A-lanthanum sesquioxide, Y_La-Si_La complex, charge 0, spin 1/2, about Cs symmetry, nucleus: Y with 7 O at 2.19 to 2.96 Å and 1 Si at 3.19 Å, part of the defect and with the most spin | DD-PBE0 on HSE06 geometries (remark: this charge is never the stable one; the isotropic part lacks core polarization) | ⁸⁹Y isotropic hyperfine coupling constant -17.5 MHz | axial component b of the ⁸⁹Y hyperfine tensor (where A∥ = a + 2b) -1.02 MHz
hafnium(IV) silicate (space group No. 141), Y_Hf-Si_Hf complex, charge -2, spin 1/2, about C1 symmetry, nucleus: Y with 8 O at 2.18 to 2.39 Å, part of the defect, 3.2 Å from the atom with the most spin | HSE06 (remark: the isotropic part lacks core polarization) | ⁸⁹Y isotropic hyperfine coupling constant -0.97 MHz | axial component b of the ⁸⁹Y hyperfine tensor (where A∥ = a + 2b) -0.14 MHz
C-type yttrium sesquioxide, V_Y-Ge_Y complex, charge -1, spin 1/2, on the Y site with 6 O at a mean 2.28 Å and the Y site with 6 O at a mean 2.28 Å, about C1 symmetry, nucleus: Y with 6 O at 2.24 to 2.33 Å, 5.05 Å from the atom with the most spin | DD-PBE0 on HSE06 geometries (remark: this charge is never the stable one; the isotropic part lacks core polarization) | ⁸⁹Y isotropic hyperfine coupling constant -0.61 MHz | axial component b of the ⁸⁹Y hyperfine tensor (where A∥ = a + 2b) -0.27 MHz
hafnium zirconate (space group No. 7), Y_Hf-F_O complex, polar orthorhombic phase, Hf and Zr in alternate (001) planes, charge -1, spin 1/2, on the O site with 1 Hf and 2 Zr at a mean 2.11 Å, about C1 symmetry, nucleus: Y with 7 O at 2.15 to 3.00 Å and 1 F at 2.32 Å, part of the defect, 3.9 Å from the atom with the most spin | PBEsol on HSE06 geometries (remark: hardly checked against measurements for such a metal; this charge is never the stable one; the isotropic part lacks core polarization) | ⁸⁹Y isotropic hyperfine coupling constant 0.03 MHz | axial component b of the ⁸⁹Y hyperfine tensor (where A∥ = a + 2b) -0.07 MHz
HfO2 (space group Pca21), Ta on Hf's site next to Y on Hf's site, charge +1, spin 1/2, about C1 symmetry, nucleus: Y with 8 O at 2.18 to 3.04 Å, part of the defect, 2.37 Å from the atom with the most spin | HSE06 (remark: the electron may be partly the host's own; the isotropic part lacks core polarization) | ⁸⁹Y isotropic hyperfine coupling constant 1.61 MHz | axial component b of the ⁸⁹Y hyperfine tensor (where A∥ = a + 2b) -0.51 MHz
monoclinic ZrO2 (space group P21/c), Y on Zr's site next to a vacancy of O, charge 0, spin 1/2, on the O site with 3 Zr at a mean 2.09 Å, about C1 symmetry, nucleus: Y with 6 O at 2.16 to 2.29 Å, part of the defect, 4.08 Å from the atom with the most spin | PBEsol on HSE06 geometries (remark: hardly checked against measurements for such a metal; the isotropic part lacks core polarization) | ⁸⁹Y isotropic hyperfine coupling constant -40.5 MHz | axial component b of the ⁸⁹Y hyperfine tensor (where A∥ = a + 2b) -3.89 MHz